Computed values

Formula & System & Functional & Remark & Defect charge stable across the Si bandgap [e] \\
\hline
O vacancy with added F near the interface of La-doped HfO2/SiO2 on Si(001) & 0.2 Å into the amorphous HfO2 from interface 2, the first interface of SiO2 with HfO2 & HISS & one site in one model; shallow levels aren't counted & 1 \\